Simulation summary

Pt3W (101) in Pmmn; r2SCAN; surface energy per unit area: 2.34 J m⁻²
In8Ge7O28C (11-1) in Pm; r2SCAN; surface energy per unit area: 1.15 J m⁻²
Ir3Os5Ta24 (100) in Im-3; PBEsol; surface energy per unit area: 3.20 J m⁻²
HfO (hafnium(II) oxide) in Fm-3m, (111) surface; r2SCAN; surface energy per unit area: 0.01 J m⁻²
Nb3VWReB4 in Pm, (012) surface; r2SCAN; surface energy per unit area: 3.19 J m⁻²
GaTi2GeC (111) in P21/m; r2SCAN; surface energy per unit area: 1.41 J m⁻²
CdAgBa3S3F3 (111) in P-4m2; r2SCAN; surface energy per unit area: 0.66 J m⁻²
Zr3LuN4 (100) in Pm-3m; r2SCAN; surface energy per unit area: 1.50 J m⁻²
SnPbP4N8 (0001) in R3m; r²SCAN+rVV10 (remark: may be polar); surface energy per unit area: 1.63 J m⁻²
InScCu2Sr4O6Se2 (11-1) in P21/m; r2SCAN; surface energy per unit area: 0.82 J m⁻²
AcNaS2 (0001) in R-3m; r²SCAN+rVV10 (remark: may be polar); surface energy per unit area: 1.19 J m⁻²
LaCaN (100) in F-43m; r²SCAN+rVV10; surface energy per unit area: 0.59 J m⁻²
HgBe4Te5 in I-4m2, (116) surface; r²SCAN+rVV10 (remark: perhaps lowered by a distortion); surface energy per unit area: 0.52 J m⁻²
YB3O6 (yttrium metaborate) in C2/c, (100) surface; r²SCAN+rVV10; surface energy per unit area: 0.49 J m⁻²
GaBeAsTe (11-20) in R3m; r²SCAN+rVV10; surface energy per unit area: 0.75 J m⁻²
TiZrSi (112) in I4/mmm; PBEsol; surface energy per unit area: 2.08 J m⁻²
RbWO3 in Pm-3m, (210) surface; PBEsol; surface energy per unit area: 1.08 J m⁻²
Ba2Si3O8 in P21/c, (101) surface; r2SCAN (remark: perhaps lowered by a distortion); surface energy per unit area: 0.99 J m⁻²
TaThN3 (02-21) in R3c; r2SCAN; surface energy per unit area: 1.82 J m⁻²
MnB (manganese monoboride) in Cmcm, (111) surface; PBEsol; surface energy per unit area: 2.86 J m⁻²
Ca3Ba2B2C3N4 (311) in Fmmm; r2SCAN (remark: may be polar); surface energy per unit area: 1.06 J m⁻²
InAl3Sb4 in Pmn21, (230) surface; r²SCAN+rVV10; surface energy per unit area: 0.64 J m⁻²
TiGeSi in Cmcm, (130) surface; r2SCAN; surface energy per unit area: 1.33 J m⁻²
Co2As2TeSe (010) in P21, without spin polarization; r²SCAN+rVV10; surface energy per unit area: 1.15 J m⁻²
Ga38As33 in P31m, (11-20) surface; r²SCAN+rVV10; surface energy per unit area: 1.00 J m⁻²
SnAlGaMgN4 (102) in P-421c; r2SCAN; surface energy per unit area: 2.25 J m⁻²
Sr2BeAs2 in Ibam, (001) surface; r²SCAN+rVV10; surface energy per unit area: 0.74 J m⁻²
NbMoNi6 in P-6m2, (20-21) surface, no spin; r2SCAN; surface energy per unit area: 2.51 J m⁻²
Dy15AsO24 (1-31) in P1; r2SCAN (remark: may be polar); surface energy per unit area: 1.07 J m⁻²
B2 YZn in Pm-3m, (111) surface; r2SCAN; surface energy per unit area: 1.29 J m⁻²
TaMgLaSrO6 (111) in Pc; r2SCAN; surface energy per unit area: 1.39 J m⁻²
Na2O2 (disodium peroxide) in Cmce, (111) surface; PBEsol; surface energy per unit area: 0.38 J m⁻²